crystal, symmetry, system, method, remark, electron band mass [m0]
Ni2Ti2N3F3, #146, -1% biaxial strain in the (0001) plane, DFT-PBE, doubtful: the gap is so narrow that the bands may be inverted, 1.82
MoWS4, P-6m2, -, optB88-vdW, doubtful, 0.61
CdZnS2, #8, -, DFT-PBEsol, -, 0.14
BaSrHf2O6, #123, +1% uniaxial strain along [110], GLLB-SC, -, 0.56
Zr2GeSiO8, Cmmm, -, optB88-vdW, -, 0.42
BaSr2Zr3O9, #123, on the lattice of BaSr2Ti3O9, DFT-PBEsol, -, 0.43
In3PAs2, #119, -, DFT (r2SCAN), -, 0.03
cristobalite-type BPO4, I-4, -, DFT-PBE, -, 0.59